We ran RPBE on the Os vacancy at the Al-terminated OsAl(111) surface (CsCl structure) (bulk-truncated surface, most stable termination) (remark: the same calculation in r2SCAN missed its lab check on pure metals' adatoms; may depend on the cell's size; this ideal face wouldn't be stable in equilibrium; uses lower magnetic states in which it wasn't relaxed) and found that its hopping barrier is 2.00 eV.
When Li-Zr codoped zincblende GaN with 4.17% and 8.33% of the cations replaced, respectively (zero pressure, one Ga₄₂Zr₄Li₂N₄₈ SQS) is calculated with GGA-PBEsol (remark: not checked against measurements), the a-axis lattice constant is 4.542 Å.
When Cl substituting for Ti at the metastable form of the coincidence interface of C54 TiSi2(001) with N-terminated wurtzite AlN(000-1) (1 solute atom/0.79 nm², supercell matching 4:9 surface cells, rotation θ = 0.1°, ε(AlN) = 2.5%, 1.9%, with a < b < c) is calculated with r²SCAN (remark: this method missed its lab check; an idealized interface, with no sites tried inside the AlN; the clean interface may be only metastable; a lower, rearranged form isn't counted; the conductor would break within itself first), the effect of solute on work of separation, per solute atom, Rice-Wang (positive = cohesion-enhancing, negative = embrittling), TiSi₂-side fracture surface carrying the solute is -2.27 eV and the W_sep(segregated) − W_sep(clean) per unit area, solute on the TiSi₂ fracture surface is -0.46 J/m2.
When an Al atom (bonded to 4 O at 1.71 to 1.77 Å; 6.1 Å into the amorphous Al2O3 from the interface) in a stack of Al₂O₃ on In₀.₅Ga₀.₅As(001) (cation-term.) is calculated with HSE (remark: one small model of the interface; the alloy is an ordered stand-in), the ground-state intrinsic atomic orbital charge q_IAO of Al is 1.34 e.
We ran ωB97X-D3(BJ) on the gas-phase formation of SiHI₃ and H₂ from SiH₂I₂ and HI by protonolysis and found that its bond length d_H-H (new bond in product 2) is 0.76 Å and its Mayer bond order of the newly formed hydrogen–hydrogen bond in the second product is 1.00.
When a lone cobalt (Co) atom on free-standing pristine monolayer 1H-WSe₂, lattice stretched 4% in both in-plane directions (at the minimum-energy position) is calculated with r²SCAN+rVV10, the perpendicular distance from the mid-plane of the sheet is 0.64 Å, the Bader partial charge of cobalt is 0.11 e, the Hirshfeld magnetic moment of Co is 0.96 μB, the total magnetisation is 1 μB, the r_min(Co–W) is 2.34 Å and the r_min(Co–Se) is 2.35 Å.
We ran CCSD(T)//PBE0-D3(BJ) on the gas-phase reaction Ni(dmae)2 → Ni(dmae) + dmae (dmae: 2-dimethylaminoethoxo) (remark: not checked against measurements; a ground state's spin is unsure; the program warned about an electronic state) and found that its bond dissociation enthalpy, ΔH_298 is 483.6 kJ mol⁻¹.
When B2 HfOs (geometry optimized at the r²SCAN level) is calculated with r²SCAN + Boltzmann transport with a constant mean free path (remark: not checked against measurements), the three-axis-averaged transverse orbital Δρ/ρ(0) at Bℓ = 100 T nm (ℓ the mean free path) is 1.4 %, the three-axis-averaged transverse orbital Δρ/ρ(0) at Bℓ = 1000 T nm (ℓ the mean free path) is 60 %, the orbital magnetoresistance with field parallel to current (average of three axes, B times mean free path = 100 T nm) is 0.17 % and the orbital magnetoresistance with field parallel to current (average of three axes, B times mean free path = 1000 T nm) is 2.2 %.
We ran GGA-PBEsol on Cd-substituted ZnO in the rocksalt structure (Cd cation-site fraction 8.33%) (zero pressure, one Zn₄₄Cd₄O₄₈ SQS) (remark: not checked against measurements) and found that its a-axis lattice constant is 4.305 Å.
When an O atom (neighbours Zn at 1.89 Å (which has 3 O), Zn at 2.03 Å (4 O), Zn at 2.05 Å (4 O), In at 2.08 Å (5 O); 3.24 Å from the defect) at an O vacancy (charge +1; the missing O was bonded to 1 In, 1 Ga and 2 Zn; nearest metals Zn at 1.8 Å, Zn at 1.8 Å, In at 2.6 Å, Ga at 2.9 Å and Zn at 3.5 Å) in a-In–Ga–Zn–O with cation ratio In:Ga:Zn = 5:1:6 is calculated with HSE06 on r²SCAN geometries (remark: a learned potential made the glass; it may ionize in a larger cell; this form is never the stable one in HSE06), the s-projected atomic spin population (PAW sphere) is 0.005 electrons and the atomic p spin population (PAW sphere) is 0.025 electrons.
We ran PBEsol ΔSCF on HSE06 geometries on an O atom (bonded to 2 Si at 1.61 to 1.67 Å with an angle of 134°; 3.0 Å from the defect's centre; 1.4 Å into the amorphous SiO2 from the interface) at a Si dangling bond (backed by two Si and one Ge, a centre of the Pb family) with B in place of the Si (charge -1; spin moment 1 μB; 1.1 Å into the Si0.5Ge0.5 from the interface) in a stack of SiO₂-capped Si₀.₅Ge₀.₅(001) pseudomorphically strained to silicon (remark: atoms' shifts narrowly missed their lab check; one small model of the interface; the alloy is an ordered stand-in; the mean of any spin-split line) and found that its O 1s binding energy shift relative to the average inside the defect-free amorphous SiO₂ is -1.33 eV.
We ran r²SCAN + Boltzmann transport on hcp-Ru(101̄0) slab with one F atom adsorbed per supercell (cleaved so that the top layer lies 0.78 Å above the next layer, surface cell of 92 Å²) (remark: this method missed its lab check) and found that its surface diffuseness 1 − p (0 = fully specular) is 0.602, its thickness-normalized surface resistivity contribution, Δρ·t per surface, thick film, current-direction average is 4.07 μΩ cm nm, its excess resistivity × film thickness per surface, thick-film limit, for current flow along [12̄10] is 4.96 μΩ cm nm, its excess resistivity × film thickness per surface, thick-film limit, for current flow along [0001] is 3.18 μΩ cm nm, its effective diffuse-scattering area per defect is 13.7 Å² and its surface-defect resistivity increase times thickness, referred to the clean surface, per 1 nm⁻² of defects is 0.92 μΩ cm nm.
When one H atom captured by the Al monovacancy in Ni₂Al₃ (P3̄m1) (lowest in energy of the symmetry-distinct Al sites, H–Ni coordination number 1) is calculated with r²SCAN, the shortest hydrogen-nickel distance is 1.50 Å and the distance from H to the nearest ideal Al lattice site (vacant) is 1.06 Å.
When a Zn atom (bonded to 3 O and 1 H; to 4 O without the defect; 1.74 Å from the defect) at an O vacancy holding one H (charge +1; as H on metal; the missing O was bonded to 1 Ga and 2 Zn; nearest metals Ga at 1.9 Å, Zn at 2.1 Å, Zn at 2.2 Å, Zn at 3.0 Å and Ga at 3.0 Å) in a-InGaZnO₄ at a low density of 5.24 g/cm³ is calculated with HSE06 on r²SCAN geometries (remark: such values missed their lab check; a learned potential made the glass; includes a lasting rearrangement of the glass), the ⁶⁷Zn quadrupole coupling C_Q (eQV_zz/h) is -26.8 MHz.
When HCN on α-cristobalite SiO₂(101) with 4.9 single silanols per nm² (molecular adsorbate, areal density 0.61 nm⁻²) is calculated with r²SCAN+rVV10 (remark: this method missed its lab check), the electronic adsorption energy ΔE_ads, exothermic negative is -0.59 eV.
When vacancy-mediated gold diffusion in Al₃Sc (Pm3̄m) (substitutional on the Al site, paired with V_Al) is calculated with PBEsol on r²SCAN geometries (remark: not checked against measurements), the impurity–vacancy binding energy (positive if attractive) is -0.07 eV.